crystal	symmetry	system	method	remark	result
GaN	-	nearest-neighbor Cd_Ga–Mn_Ga pair, charge -1, spin 2, about Cs symmetry, nucleus: Cd with 4 N at 2.17 to 2.22 Å, part of the defect, 3.1 Å from the atom with the most spin	HSE06	the isotropic part lacks core polarization	principal ¹¹¹Cd hyperfine value (smallest in size) -13.6 MHz; principal ¹¹¹Cd hyperfine value (middle in size) -14.3 MHz; principal ¹¹¹Cd hyperfine value (largest in size) -15.0 MHz
monoclinic HfO2	#14	point defect Mo_i	r²SCAN	-	distance from the Mo atom to its nearest neighbour, O (charge -1) 2.13 Å; distance from the Mo atom to its nearest neighbour, O (charge -2) 2.16 Å
α-quartz SiO2(10-10) with 7.6 vicinal silanols per nm²	-	reaction O-H* + WF6 → O-WF5* + HF (first ligand exchange), 1.31 nm² supercell	transition-state theory on HSE06-D3(BJ)//r²SCAN+rVV10	r2SCAN+rVV10 missed its lab check on barriers	log10 of the rate constant of crossing the barrier in s⁻¹ (from the adsorbed state, 300 °C) 6.1; log10 of the rate constant of crossing the barrier in s⁻¹ (from the adsorbed state, 400 °C) 6.8
amorphous 3:1:1 indium-gallium-zinc oxide	-	O atom (bonded to 2 In and 1 Ga; 3.98 Å from the defect) at an O vacancy with one H 2.8 Å away (charge -1; as H on metal; the missing O was bonded to 3 In and 1 Ga; the metals nearest to the vacant site are Ga at 1.4 Å, In at 2.0 Å, In at 2.5 Å, In at 3.6 Å and Ga at 3.9 Å)	LAK on r²SCAN geometries	such values missed their lab check; a learned potential made the glass; metals trap two of the electrons, and in HSE06 such forms are almost never as stable as charge +1	quadrupole coupling C_Q of ¹⁷O -2.82 MHz
single Mg adatom on clean TaC(100)	-	-	transition-state theory on RPBE with r²SCAN+rVV10's prefactor	the same calculation in r2SCAN+rVV10 missed its lab check on barriers	rate per path of hopping in the easiest direction (25 °C) 1.6e+09 s⁻¹; rate per path of hopping in the easiest direction (100 °C) 6.8e+09 s⁻¹; rate per path of hopping in the easiest direction (250 °C) 3.6e+10 s⁻¹; rate per path of hopping in the easiest direction (400 °C) 9e+10 s⁻¹
bare (100) face of MgO	-	C atom (bonded to H, O and 2 C) of intact adsorbed iPrOH, 0.71 nm⁻² coverage	r²SCAN+rVV10	-	bond length C-H 1.10 Å; bond length C-O 1.44 Å; shortest bond length C-C 1.51 Å; longest bond length C-C 1.52 Å; height above the adsorbate-free surface's top heavy atom 3.1 Å
pristine (111) facet of Al	-	ordered monolayer of the carboxylic acid C3H6O2 (R-COOH → RCOO* + ½ H2, R = ethyl), molecules packed at 4.84 per nm², 1 to a cell	rev-vdW-DF2	this kind of calculation missed its lab check	monolayer thickness (from the uncoated surface's top atom to the molecules', not counting H) 4.1 Å
the reaction Cu(dmap)2* → Cu(CH3N(CH2)CH2CH(CH3)O)(dmap)* + H* on Al/Cu-terminated θ-CuAl2(101)	-	dmap: 1-dimethylamino-2-propoxide	r²SCAN+rVV10//rev-vdW-DF2	the same calculation in rev-vdW-DF2 missed its lab check; it probably has a faster way to split	energy of the transition state relative to the gas-phase reactant -2.23 eV
amorphous 1:1:2 indium-gallium-zinc oxide	-	O atom (neighbours Zn at 1.87 Å (which has 3 O), Zn at 1.94 Å (4 O), Zn at 1.94 Å (5 O); 3.26 Å from the defect) at an O vacancy holding one H (charge -1; as H on metal; the missing O was bonded to 2 In and 2 Zn; nearest metals Zn at 1.7 Å, Zn at 2.0 Å, In at 2.1 Å, In at 2.1 Å and In at 3.1 Å)	LAK on r²SCAN geometries	such values missed their lab check; a learned potential made the glass; it may ionize in a larger cell; metals trap two of the electrons, and in HSE06 such forms are almost never as stable as charge +1	quadrupole coupling C_Q of ¹⁷O 3.80 MHz; field-gradient asymmetry η 0.29
hexagonal La2O3	#164	nearest-neighbor Al_La–N_O pair, charge +2, at a 4-fold site of O, C1 symmetry, atom: the defect's Al, with 3 O and 1 N as neighbours	r²SCAN	-	single-atom (Einstein) wavenumber (stiffest axis, with all other atoms held) 545 cm-1; single-atom (Einstein) wavenumber (middle axis, with all other atoms held) 476 cm-1; single-atom (Einstein) wavenumber (softest axis, with all other atoms held) 441 cm-1
W-site Sb in amorphous W36Si14N50	-	mean across local environments, one per site	PBEsol on r²SCAN geometries	not checked against measurements; a learned potential made the glass; the glass settled further at some sites; other atoms move most in some hops; sites were chosen for an easy hop of the host's atom	barrier to hop into a neighbouring W vacancy 1.40 eV
reaction Ni(tmeda)Cl2* → Ni(CH3N(CH2)CH2CH2N(CH3)CH3)Cl2* + H* on Ni/Si-terminated NiSi(111) precovered with 2.6 N(CH3)2 per nm²	-	1.54 nm² cell, tmeda: tetramethylethylenediamine	optB88-vdW//rev-vdW-DF2	the same calculation in rev-vdW-DF2 missed its lab check on clean surfaces' barriers; an adsorbed state may be short-lived; the barrier may be too low, as DFT didn't follow the whole path	activation barrier from the adsorbed reactant 1.29 eV
otherwise H-covered Si(110)	-	band of the Si-H stretch of SiH bonded to Ge and two Si (one mode per cell) at the reacting site after the step B2H6(g) → BH3* + BH3(g) (at two bonded surface atoms (bare Ge and bare Ge)), 1.3 nm² cell	rev-vdW-DF2	the product may have lower forms	harmonic wavenumber 2069 cm-1
Ge(111):H (one H per top Ge atom) after 7.2 nm⁻² of the H is displaced by Br	-	removal of one surface atom as GeBr(g), 1.25 nm² supercell	HSE06//r²SCAN+rVV10	not checked against measurements; an upper bound	removal energy (at the easiest site found, with any ligands taken from the surface) 4.44 eV
β-Si3N4	#176	point defect Os_Si, charge +2, spin 1, about Cs symmetry, nucleus: Si with 4 N at 1.70 to 1.78 Å, 2.96 Å from the atom with the most spin	DD-PBE0 on HSE06 geometries	the ground state is unsure; the isotropic part lacks core polarization	isotropic ²⁹Si hyperfine coupling a -13.9 MHz; axial ²⁹Si hyperfine coupling b (A∥ = a + 2b) -1.40 MHz
O-site vacancy in amorphous quaternary In–Si–Zn–O, In:Si:Zn = 3:1:2	-	per-site values, averaged	r²SCAN	a learned potential made the glass; probably too shallow; leaves out levels buried in the valence band, so may be too shallow; some of its traps are shallow in r2SCAN, and may ionise in a larger cell	filled Kohn-Sham defect level relative to the conduction band minimum (charge 0) -0.67 eV
amorphous-phase Ga2O3	-	Ga atom (neighbours O at 1.84, 1.84, 1.89, 2.00 and 2.11 Å; nearest metal Ga at 2.96 Å), defect-free quenched configuration #7	LAK ΔSCF on r²SCAN geometries	not checked against measurements; a learned potential made the glass	core-level Ga 2p binding-energy shift (relative to its element's mean in the defect-free film) 0.05 eV
the gas-phase protolysis Mo((CH3)3CN)2(N(CH3)2)2 + HI → Mo((CH3)3CN)2(N(CH3)2)I + HN(CH3)2	-	-	ωB97X-D3(BJ)	-	Mo-N distance (reacting bond in the first reactant) 1.96 Å; Mo-N Mayer bond order (reacting bond in the first reactant) 0.81; Hirshfeld charge on the Mo in the first reactant 0.76 e; H-I distance (reacting bond in the second reactant) 1.61 Å; H-I Mayer bond order (reacting bond in the second reactant) 0.99
the reaction CoCp(CO)2(g) + 5/14 (CH3)3CNH2(g) → Co(s) + 15/14 CpH(g) + 5/14 CH3C(CH2)NH2(g) + 2 CO(g)	-	-	ωB97M(2) with measured sublimation enthalpies	the same calculation in ωB97M-V missed its lab check	reaction enthalpy at 298 K 3.60 eV
SiCl2* → SiCl* + Cl* on Si-terminated Mo3Si(110) with 14.8 Si/nm² preadsorbed	-	supercell area of 1.35 nm²	RPBE//rev-vdW-DF2	the surface itself rearranges; the layer rearranges into a higher form than its reference, and a lower one may exist; the layer has a lower arrangement that the search missed	reverse activation barrier from the separately adsorbed products 0.66 eV
pristine tungsten (110) substrate	-	Cl atom (bonded to 3 W of the surface; one of 2 alike) of reacted WCl6 (split into Cl4W (on W) and 2 × Cl (on W)), 0.88 nm⁻² coverage	PBEsol ΔSCF on r²SCAN+rVV10 geometries	not checked against measurements; other products may be lower	core-level Cl 2p3/2 binding-energy shift (relative to Cl bonded to W in gaseous WCl6, after adding the adsorbate-free surface's work function) -1.15 eV
single adsorbed germanium atom on the uncovered (100) facet of c-TaN in its distorted geometry	-	-	transition-state theory on rev-vdW-DF2	the same calculation in r2SCAN+rVV10 missed its lab check on barriers; a soft, vacancy-free slab, unlike the real crystal	rate per path of hopping in the easiest direction (25 °C) 0.016 s⁻¹; rate per path of hopping in the easiest direction (100 °C) 11 s⁻¹; rate per path of hopping in the easiest direction (250 °C) 20000 s⁻¹; rate per path of hopping in the easiest direction (400 °C) 1.2e+06 s⁻¹
surface step Zr(CH3)Br3* → ZrBr3* + CH3* on Al-terminated ZrAl3(110) with the D0₂₃ structure	-	-	r²SCAN+rVV10//rev-vdW-DF2	this method puts whole depositions too far uphill	reaction energy (each species adsorbed separately) 0.56 eV
substitutionally Ga-doped MgZnO2 (Pmc21), Ga_Mg on 3.12% of the Mg sites, 6.6×10²⁰ cm⁻³	-	chemically ordered alloy, periodic neutral impurities, r2SCAN lattice of the undoped host, spin-orbit coupling neglected	r²SCAN	not checked against measurements	Fermi level above the conduction band edge (undoped host with as many electrons in jellium) 0.754 eV